SOGGA gives the (100) facet of tetragonal WRh₃ in I4/mmm (film 7.6 angstroms in thickness) (remark: doubtful: it includes the strain energy of another functional's geometry) a specific surface energy of 3.24 J/m2.
DFT-HSE06 gives the (001) facet of monoclinic Co₄PtNi₈ in C2/m (film 10.2 angstroms in thickness) (remark: doubtful: it includes the strain energy of another functional's geometry) a specific surface energy of 1.82 J/m2.
vdW-DF3-opt2 gives the (010) facet of monoclinic Ba₂ZnAsSb in P2₁/m (film 11.5 angstroms in thickness) (remark: doubtful: it includes the strain energy of another functional's geometry) a specific surface energy of 0.70 J/m2.
r²SCAN+D3(BJ)-ATM gives the (110) facet of B2 ScZn in Pm-3m (film 11.7 angstroms in thickness) a specific surface energy of 1.62 J/m2.
DFT-r2SCAN gives the (10-10) facet of hexagonal Ni₂AuIn in P6mm (film 5.8 angstroms in thickness) a specific surface energy of 1.35 J/m2.
r²SCAN+SOC predicts that the (100) facet of tetragonal Rb₂CaCl₂I₂ in I4/mmm (film 10.6 angstroms in thickness) (remark: doubtful: it includes the strain energy of another functional's geometry) has a specific surface energy of 0.21 J/m2.
vdW-DF3-opt1 predicts that the (100) facet of tetragonal SrMgZnGa₂ in I-4m2 (film 4.4 angstroms in thickness) (remark: doubtful: it includes the strain energy of another functional's geometry) has a specific surface energy of 0.92 J/m2.
Buckingham (force field) gives the (110) facet of rutile TiO₂ in P4₂/mnm (film 6.5 angstroms in thickness) a specific surface energy of 1.72 J/m2. Measurements on TiO2 (rutile, P42/mnm) find a mean surface energy of 2.2 J/m² (calorimetry).
BEEF-vdW gives the (110) facet of MnP-type NiGe (film 7.2 angstroms in thickness) (remark: doubtful: it includes the strain energy of another functional's geometry) a specific surface energy of 1.55 J/m2.
optPBE-vdW predicts that the (010) facet of orthorhombic LaPTe in Pnma (film 8.0 angstroms in thickness) (remark: doubtful: it includes the strain energy of another functional's geometry) has a specific surface energy of 0.80 J/m2.
r²SCAN+SOC gives the (10-10) facet of trigonal Au₅CuSn₆ in P-31m (film 6.4 angstroms in thickness) (remark: doubtful: it includes the strain energy of another functional's geometry) a specific surface energy of 0.74 J/m2.
DFT-r2SCAN gives the (100) surface of CrB-type ScSi in Cmcm (7.9 Å film) a specific surface energy of 1.96 J/m2.
PET-OMAD-S (machine-learned potential) gives the (100) facet of tetragonal TiVW in P4/nmm (film 7.7 angstroms in thickness) a specific surface energy of 2.65 J/m2.
vdW-DF-cx gives the (100) facet of orthorhombic Sr₂IrO₃ in Immm (film 3.6 angstroms in thickness) a specific surface energy of 1.35 J/m2.
optB88-vdW gives the (010) facet of orthorhombic Ba₂TiS₃Se in Immm (film 12.2 angstroms in thickness) (remark: doubtful: it includes the strain energy of another functional's geometry) a specific surface energy of 0.63 J/m2.
vdW-DF2 gives the (10-10) facet of hexagonal Ca₃Ag₃As₂Sb in P-62m (film 12.5 angstroms in thickness) (remark: doubtful: it includes the strain energy of another functional's geometry) a specific surface energy of 0.79 J/m2.
MACE-MPA-0 (machine-learned potential) gives the (110) facet of tetragonal Ti₃FeRh₂ in P4/mmm (film 6.2 angstroms in thickness) a specific surface energy of 1.98 J/m2.
r²SCAN+SOC predicts that the (100) facet of tetragonal MoGeSi in P4/nmm (film 8.5 angstroms in thickness) (remark: doubtful: it includes the strain energy of another functional's geometry) has a specific surface energy of 2.12 J/m2.
BEEF-vdW gives the (110) facet of tetragonal AgCu₂ in I4/mmm (film 9.6 angstroms in thickness) (remark: doubtful: it includes the strain energy of another functional's geometry) a specific surface energy of 1.05 J/m2.
DFT-PBEsol predicts that the (100) facet of orthorhombic PtAl₃ in Pnma (film 3.4 angstroms in thickness) has a specific surface energy of 1.28 J/m2.
MACE-MPA-0 (machine-learned potential) predicts that the (111) facet of cubic Sc₂Rh₆B in Fm-3m (film 13.7 angstroms in thickness) has a specific surface energy of 2.00 J/m2.
DFT (LDA) predicts that the (010) facet of orthorhombic Ag₃AuS₂ in Ibam (film 19.0 angstroms in thickness) (remark: doubtful: it includes the strain energy of another functional's geometry) has a specific surface energy of 0.38 J/m2.
DFT-PBEsol predicts that the (110) facet of tetragonal Pd₄NiIn₅ in P4/mmm (film 6.8 angstroms in thickness) has a specific surface energy of 0.99 J/m2.
r²SCAN+D3(BJ)-ATM predicts that the (110) facet of tetragonal Y₃ScAl₄ in P4/mmm (film 7.4 angstroms in thickness) has a specific surface energy of 1.39 J/m2.
MACE-MPA-0 (machine-learned potential) gives the (101) facet of tetragonal Y₂ScTe₂ in P4/mbm (film 12.4 angstroms in thickness) a specific surface energy of 0.81 J/m2.
DFT-HSE06 predicts that the (100) facet of monoclinic Co₃Ni₈ in C2/m (film 7.5 angstroms in thickness) (remark: doubtful: it includes the strain energy of another functional's geometry) has a specific surface energy of 1.69 J/m2.
DFT-r2SCAN gives the (001) surface of AgAl in Fd-3m (4.0 Å film) a specific surface energy of 1.08 J/m2.
MACE-MPA-0 (machine-learned potential) gives the (001) facet of tetragonal Y₅NiSe₄ in I4/m (film 11.4 angstroms in thickness) a specific surface energy of 0.58 J/m2.
DFT-r2SCAN gives the (010) facet of orthorhombic FeCo₂B in Pnma (film 13.0 angstroms in thickness) a specific surface energy of 2.92 J/m2.
DFT-r2SCAN gives the (11-20) facet of trigonal MnRh₃Ga₂ in P-3m1 (film 4.2 angstroms in thickness) (remark: doubtful: it includes the strain energy of another functional's geometry) a specific surface energy of 1.88 J/m2.
DFT-PBEsol gives the (100) facet of tetragonal GdNi₄As₂ in P4₂/mnm (film 14.4 angstroms in thickness) a specific surface energy of 1.80 J/m2.
SG4 predicts that the (100) facet of orthorhombic Ag₂TeS in Cmc2₁ (film 11.1 angstroms in thickness) (remark: doubtful: it includes the strain energy of another functional's geometry) has a specific surface energy of 0.31 J/m2.